Q: What does r²SCAN give for Fe2RuGaC in P4/mmm?
A: The average volume per atom is 12 Å3/atom.